Simulation summary

| Formula | Symmetry | Case | Functional | Average O 1s screening shift [eV] |
|---|---|---|---|---|
| Ba2HgTeO6 | C2/m, No. 12 | element: O | r2SCAN meta-GGA | 1.27 |